1. trigonal W₂C (ditungsten carbide) (P-31m), Cu in solid solution, rich conditions defined by equilibrium with the elemental solids or by vacancy formation energies falling to zero, other intermetallic or compound phases disregarded: RPBE on r²SCAN geometries (remark: not checked against measurements) equilibrium activation energy of diffusion as an interstitial, from its most stable site (W-rich) 4.12 eV, equilibrium activation energy of diffusion as an interstitial, from its most stable site (C-rich) 4.17 eV
2. free pair of neutral hydrogen and boron atoms, lowest-lying state found, measured from the free-atom dissociation limit: scalar-relativistic r²SCAN (remark: not checked against measurements) interaction energy (0.6 Å apart) 11.25 eV, interaction energy (0.7 Å apart) 4.608 eV, interaction energy (0.8 Å apart) 0.759 eV, interaction energy (0.9 Å apart) -1.435 eV, interaction energy (1 Å apart) -2.631 eV
3. antipolar orthorhombic (Pbca) Hf0.5Zr0.5O2 with Gd on 6.25% of the cation sites and compensating vacancies on 1.56% of the O sites, clamped to the polar phase's (001) plane at +3% biaxial strain, in its own lowest orientation, one quasi-random Hf15Zr15Gd2O63 cell: r²SCAN+rVV10 (remark: not checked against measurements) energy relative to the polar Pca21 film -26.3 meV per formula unit
4. initially bare amorphous InGaZnO4, after adsorbing 6.0 HBr per nm², 1.16 nm² cell: r²SCAN+rVV10 (remark: a rebuilt layer, which a real surface needn't reach; from a provisional projection; one patch of a glass that a learned potential made) mean ICOHP of the intact back bonds to O before the modification (surface In bonded to 1 Br of the added atoms) -4.43 eV, mean ICOHP of the intact back bonds to O after the modification (surface In bonded to 1 Br of the added atoms) -3.52 eV
5. the gas-phase dissociative ionization e⁻ + AlH2(iPr) → AlH2⁺ + iPr + 2 e⁻: B2GP-PLYP-D3(BJ)//ωB97X-D3(BJ) (remark: not checked against measurements) thermochemical threshold energy at 0 K 10.02 eV
6. the reaction chain-C6* → 2 CCC* on Ni-terminated δ-Ni2Si(100) (axes b < a < c), chain-C6: a chain of bare carbon atoms: optB88-vdW//rev-vdW-DF2 (remark: the same calculation in rev-vdW-DF2 missed its lab check; the surface itself rearranges; a much lower path may exist) activation barrier from the adsorbed reactant 2.10 eV
7. TiO₂/SiO₂ superlattice (rutile phase, (110) stacking), 2 and 2 cation planes in turn, stress-free, space group Pma2, the ideal rutile cell's axes a ≤ b: LDA (remark: the same calculation in r2SCAN+rVV10 missed its lab check; functionals disagree on whether it's polar; the cell is polar, so this may be a frozen ferroelectric's response; its symmetry isn't settled; undoped rutile TiO2 comes out much too soft) soft-mode frequency along a 202 cm-1, soft-mode frequency along b 202 cm-1, soft-mode frequency along c 24 cm-1, soft-mode share of the ionic permittivity along a 0.12, soft-mode share of the ionic permittivity along b 0.12, soft-mode share of the ionic permittivity along c 0.97
8. Σ17 (530)[001] symmetric tilt grain boundary in CsCl-type RhAl: r²SCAN (remark: not checked against measurements) grain boundary energy 1.626 J/m², excess volume per area 0.46 Å
9. O vacancy with added NH near the interface of amorphous SiO₂ on amorphous InGaZnO₄, z = 1.3 Å into amorphous InGaZnO₄, with z = 0 at interface 1: HISS (remark: one site in one model; not checked against measurements) binding energy (positive if bound) relative to a free NH radical (charge 0 before and after) 5.12 eV, binding energy (positive if bound) relative to a free NH radical (Fermi level at the CBM of amorphous InGaZnO4) 5.12 eV
10. amorphous SiOₓ with x = 1.75 (modelled as Si40O70), reaction Si-O + HF → Si-F + H-O of one molecule with one Si-O bond, at one 1.65 Å bond picked for a low transition state, with the attacked Si bonded to 3 O and 1 Si, and the leaving O to 2 Si at an angle of 135° to the bond: PBE0-D3(BJ) on r²SCAN+rVV10 geometries (remark: not checked against measurements; the glass is a bond-switching model) energy of the molecule beside the bond before it reacts (relative to the free gas and the empty glass) -0.38 eV
11. gaseous Hf(GeH3)Cl3⁻, doublet, anion of: trichloro(germyl)hafnium: ωB97X-D3(BJ) lowest Hirshfeld spin population on one Cl atom 0.03, highest Hirshfeld spin population on one Cl atom 0.04
12. monoclinic (P21/c) Hf0.5Zr0.5O2 with Se on 3.12% of the anion sites, stress-free, Hf₁₆Zr₁₆O₆₂Se₂ SQS supercell, one configuration: r²SCAN+rVV10 mean Bader charge of Hf 2.71 e, mean Bader charge of Zr 2.65 e, mean Bader charge of O -1.35 e, mean Bader charge of Se -1.03 e